PBEsol predicts that InCu2Y2 in P4/mbm, no. 127 (uniaxial [110] strain of +2.4%) has a volume of 20.6 Å³/atom.
r2SCAN+rVV10 predicts that In3B5N5As3 in P3m1, no. 156 has a volume of 12.9 Å³/atom.